Simulation summary

ordered Sn2.5Ge1.5C in Cm, #8 by PBE -> density 5.863 g/cm³, mean distance to the nearest neighbour 2.345 Å, lattice constant a 13.34 Å, lattice constant b 3.991 Å, lattice constant c 10.12 Å, β of the conventional cell 118.6 °
Li4CaZnSn2 in R-3m, #166 by PBE -> density of states within about 0.2 eV of the Fermi level 0.310 states/eV per atom